{"formula": "Cs2SnBr2I4 (110)", "sg": "#44", "case": "19.8 Å film", "xc": "PBEsol", "average nearest-neighbor distance ⟨dNN⟩ [angstrom]": 3.005, "slab thickness between the outermost nuclei [angstrom]": 16.62, "minimum distance between any two atoms [angstrom]": 2.626}
{"formula": "SnGeSe4", "sg": "#10", "case": "isolated sheet, 1 layer", "xc": "r²SCAN+D3(BJ)", "average nearest-neighbor distance ⟨dNN⟩ [angstrom]": 2.597, "geometric thickness (center to center of the outermost atoms) [angstrom]": 3.104, "lattice parameter a [angstrom]": 3.707, "unit-cell parameter b [angstrom]": 6.434}
{"formula": "Ni-Ag compound NiAg3", "sg": "#221", "case": "(111) surface, 4.6 Å film", "xc": "PBE", "average nearest-neighbor distance ⟨dNN⟩ [angstrom]": 2.663, "slab thickness between the outermost nuclei [angstrom]": 2.441, "minimum distance between any two atoms [angstrom]": 2.663}
{"formula": "titanium disilicide", "case": "(001) thin film, about 11 Å thick, with V for the outermost Ti", "xc": "PBEsol", "average nearest-neighbor distance ⟨dNN⟩ [angstrom]": 2.463, "geometric thickness (center to center of the outermost atoms) [angstrom]": 8.547, "nearest-neighbor distance between a substituted site and the rest of the film [angstrom]": 2.391}
{"formula": "vanadium tin sulfide VSn2S6", "sg": "#12", "case": "isolated sheet, 1 layer", "xc": "PBE+D3(BJ)", "average nearest-neighbor distance ⟨dNN⟩ [angstrom]": 2.469, "geometric thickness (center to center of the outermost atoms) [angstrom]": 3.033, "lattice parameter a [angstrom]": 3.519, "unit-cell parameter b [angstrom]": 18.78}
{"formula": "cobalt aluminide", "case": "(110) thin film, about 8 Å thick, with Pt for the outermost Al", "xc": "PBEsol", "average nearest-neighbor distance ⟨dNN⟩ [angstrom]": 2.454, "geometric thickness (center to center of the outermost atoms) [angstrom]": 6.228, "nearest-neighbor distance between a substituted site and the rest of the film [angstrom]": 2.452}
{"formula": "Sr2FeO3Cl (100)", "sg": "#129", "case": "9.7 Å film", "xc": "PBEsol", "remark": "not the ground state", "average nearest-neighbor distance ⟨dNN⟩ [angstrom]": 2.230, "slab thickness between the outermost nuclei [angstrom]": 8.165, "minimum distance between any two atoms [angstrom]": 1.836}
{"formula": "Ti2HfCN2", "sg": "Immm", "case": "(010) surface, 8.9 Å film", "xc": "PBE", "average nearest-neighbor distance ⟨dNN⟩ [angstrom]": 2.119, "slab thickness between the outermost nuclei [angstrom]": 6.697, "minimum distance between any two atoms [angstrom]": 2.019}
{"formula": "Al-Cu compound Al2Cu", "sg": "#12", "case": "(100) surface, 6.7 Å film", "xc": "PBE", "average nearest-neighbor distance ⟨dNN⟩ [angstrom]": 2.648, "slab thickness between the outermost nuclei [angstrom]": 4.745, "minimum distance between any two atoms [angstrom]": 2.631}
{"formula": "tantalum vanadium carbide Ta5VC6", "sg": "#12", "case": "(100) surface, 6.6 Å film", "xc": "LDA", "average nearest-neighbor distance ⟨dNN⟩ [angstrom]": 2.115, "slab thickness between the outermost nuclei [angstrom]": 4.525, "minimum distance between any two atoms [angstrom]": 2.038}
{"formula": "W-Mo compound WMo", "sg": "#47", "case": "(001) surface, 15.6 Å film", "xc": "PBEsol", "average nearest-neighbor distance ⟨dNN⟩ [angstrom]": 2.678, "slab thickness between the outermost nuclei [angstrom]": 13.22, "minimum distance between any two atoms [angstrom]": 2.633}
{"formula": "Cu-Sn compound Cu3Sn", "sg": "#194", "case": "(0001) surface, 6.4 Å film", "xc": "PBEsol", "average nearest-neighbor distance ⟨dNN⟩ [angstrom]": 2.614, "slab thickness between the outermost nuclei [angstrom]": 4.750, "minimum distance between any two atoms [angstrom]": 2.575}
{"formula": "NiSi2", "sg": "Fm-3m", "case": "(311) surface, 8.1 Å film", "xc": "PBEsol", "average nearest-neighbor distance ⟨dNN⟩ [angstrom]": 2.289, "slab thickness between the outermost nuclei [angstrom]": 7.140, "minimum distance between any two atoms [angstrom]": 2.248}
{"formula": "Zn3SeTe2 (11-20)", "sg": "#156", "case": "6.4 Å film", "xc": "r2SCAN", "average nearest-neighbor distance ⟨dNN⟩ [angstrom]": 2.503, "slab thickness between the outermost nuclei [angstrom]": 4.711, "minimum distance between any two atoms [angstrom]": 2.385}
{"formula": "sodium bismuth oxide Na3BiO4", "sg": "#121", "case": "(100) surface, 10.5 Å film", "xc": "r2SCAN", "average nearest-neighbor distance ⟨dNN⟩ [angstrom]": 2.084, "slab thickness between the outermost nuclei [angstrom]": 9.642, "minimum distance between any two atoms [angstrom]": 1.979}
{"formula": "Ge5Si2C (11-20)", "sg": "#156", "case": "9.4 Å film", "xc": "PBEsol", "average nearest-neighbor distance ⟨dNN⟩ [angstrom]": 2.232, "slab thickness between the outermost nuclei [angstrom]": 8.879, "minimum distance between any two atoms [angstrom]": 1.830}
{"formula": "c-boron nitride (110)", "case": "6.4 Å film", "xc": "PBE", "average nearest-neighbor distance ⟨dNN⟩ [angstrom]": 1.512, "slab thickness between the outermost nuclei [angstrom]": 5.130, "minimum distance between any two atoms [angstrom]": 1.459}
{"formula": "W-Cu-Al compound WCuAl4", "sg": "#67", "case": "(110) surface, 9.0 Å film", "xc": "PBEsol", "average nearest-neighbor distance ⟨dNN⟩ [angstrom]": 2.511, "slab thickness between the outermost nuclei [angstrom]": 7.031, "minimum distance between any two atoms [angstrom]": 2.428}
{"formula": "PdSeS (100)", "sg": "#29", "case": "5.8 Å film", "xc": "PBE", "average nearest-neighbor distance ⟨dNN⟩ [angstrom]": 2.285, "slab thickness between the outermost nuclei [angstrom]": 4.202, "minimum distance between any two atoms [angstrom]": 2.279}
{"formula": "Ga3Al2P5", "sg": "R3m", "case": "(11-20) surface, 3.9 Å film", "xc": "PBEsol", "average nearest-neighbor distance ⟨dNN⟩ [angstrom]": 2.287, "slab thickness between the outermost nuclei [angstrom]": 2.354, "minimum distance between any two atoms [angstrom]": 2.282}
{"formula": "monoclinic GaAlO3 (100)", "sg": "#12", "case": "17.7 Å film", "xc": "PBEsol", "average nearest-neighbor distance ⟨dNN⟩ [angstrom]": 1.809, "slab thickness between the outermost nuclei [angstrom]": 15.75, "minimum distance between any two atoms [angstrom]": 1.759}
{"formula": "Hf2Pt2Se3S5", "case": "sheet", "xc": "PBEsol", "average nearest-neighbor distance ⟨dNN⟩ [angstrom]": 2.477, "geometric thickness (center to center of the outermost atoms) [angstrom]": 3.159, "lattice parameter a [angstrom]": 3.625, "unit-cell parameter b [angstrom]": 12.02, "average distance from Se to its 3 nearest neighbors [angstrom]": 2.545, "average distance from S to its 3 nearest neighbors [angstrom]": 2.485}
{"formula": "rhodium iridium oxide RhIrO4", "sg": "#65", "case": "(100) surface, 6.4 Å film", "xc": "PBE", "average nearest-neighbor distance ⟨dNN⟩ [angstrom]": 1.962, "slab thickness between the outermost nuclei [angstrom]": 5.727, "minimum distance between any two atoms [angstrom]": 1.920}
{"formula": "titanium (110)", "sg": "#225", "case": "8.6 Å film", "xc": "PBEsol", "average nearest-neighbor distance ⟨dNN⟩ [angstrom]": 2.750, "slab thickness between the outermost nuclei [angstrom]": 6.905, "minimum distance between any two atoms [angstrom]": 2.721}